vdW-DF-C09 predicts that SrPbCl2I2 [P-1, triclinic] has a lowest zone-centre optic mode frequency (negative when imaginary) of 28.10 1/cm.
PBEsol gives ordered Sc0.5In0.25Al0.25N [C2/m, monoclinic] a calculated band gap of 1.55 eV.
PBEsol gives La6InAgZn4 [I4/mmm, tetragonal] a DOS within ~0.4 eV of E_F of 0.960 states/eV per atom.
HISS+SOC predicts that ordered Ta0.5Nb0.5As2 [Cm, monoclinic] has a cell volume per atom of 17.7 Å³/atom.
PBEsol gives TlHCl2 [R-3m, rhombohedral] a direction-averaged hole mass m_h (harmonic mean) of 2.590 m₀, a VRH shear modulus G of 1.27 GPa, an E_VRH of 3.69 GPa, an elastic stiffness constant C11 of 16.03 GPa and an elastic stiffness constant C12 of 13.24 GPa.
r2SCAN predicts that LuGdO4 [Cm, monoclinic] has a calculated band gap of 3.97 eV.
r2SCAN gives ordered AgI0.75Br0.25 [I-42m, tetragonal] a formation energy of -0.45 eV/atom.
HSE06 predicts that AlB3P4 [R3m, rhombohedral] has a calculated band gap of 0.61 eV.